Within r2SCAN+rVV10, the Pt(111)/scheelite-structured SrMoO$_4$(112) interface is found to have an interfacial separation of 1.92 Å.
Within r2SCAN+rVV10, the Ni(001)/spinel-structured ZnGa$_2$O$_4$(001) interface is found to have an interfacial separation of 1.60 Å.